Simulation summary

| formula | space group | case | method | remark | result | lab value |
|---|---|---|---|---|---|---|
| InAsO2 | R-3m | - | LDA | - | formation enthalpy -1.24 eV/atom | - |
| In6Sb3Te2Se | C2/m | - | MACE-MPA-0 (machine-learned potential) | - | GH 21.05 GPa; Young's modulus (Voigt–Reuss–Hill average) 54.90 GPa; Poisson's ratio from the Hill-averaged bulk and shear moduli 0.304; polycrystalline longitudinal elastic wave velocity vl 3.346 km s⁻¹; polycrystalline transverse sound velocity 1.776 km s⁻¹; Debye temperature from elastic constants 192.8 K | - |
| In7PAs6 | R3m | uniaxial [11-20] strain of +2% | HSE06 | - | calculated smallest direct gap 0.361 eV; elastic strain energy 2.828 meV/atom; σ_uniaxial (tensile > 0) 1.619 GPa | - |
| chalcopyrite CuBSe2 | - | uniaxial [001] strain of -4.5% | PET-OMAD-S+D3(BJ) (machine-learned potential) | - | V/N 15.8 Å³ per atom | - |
| Ti4Nb3 | R-3m | - | mBEEF | - | density of states N(E) averaged over approximately EF ± 0.2 eV 1.494 states/eV per atom | - |
| B2 IrGa | - | - | PBEsol | - | polycrystalline longitudinal elastic wave velocity vl 4.494 km s⁻¹; polycrystalline transverse sound velocity 1.867 km s⁻¹; Debye temperature from elastic constants 262.1 K | - |
| ZrPtGe | F-43m | - | LDA | - | orientationally averaged effective hole mass (harmonic average) 0.414 m₀; GH 67.06 GPa; Young's modulus (Voigt–Reuss–Hill average) 177.8 GPa; C11 236.1 GPa; C12 137.2 GPa | - |
| Rh7Al | Fm-3m | - | optB88-vdW | - | density of states N(E) averaged over approximately EF ± 0.2 eV 1.037 states/eV per atom | - |
| CoAlSb | F-43m | - | LDA | - | formation enthalpy -0.38 eV/atom | - |
| Au3SF2 | Immm | - | r²SCAN+D3(BJ) | - | formation enthalpy -0.43 eV/atom | - |
| Ca2ZnGa | Fm-3m | - | PBEsol | - | formation enthalpy -0.34 eV/atom | - |
| GaSi2Ge | R3m | - | PBEsol | without LO-TO splitting | ω_max(Γ) 262 cm^-1 | - |
| Pb4Se2STe | Cm | - | PET-MAD-S 1.6 (machine-learned potential) | - | V/N 30.2 Å³ per atom | - |
| Mg2TiO4 | Pbam | - | HSE06+BSE | - | lowest direct exciton binding energy 0.678 eV; lowest dipole-allowed exciton energy 3.673 eV; refractive index at 589 nm including excitonic effects 2.171 | Mg2TiO4 (cubic, Fd-3m): refractive index = 1.959 (at 589 nm) |
| Zn5S3Te2 | I-4m2 | - | r2SCAN | - | formation enthalpy -0.77 eV/atom | - |
| Cs2MgCdAs2 | P-4m2 | - | PBEsol | - | bulk modulus B0 21 GPa | - |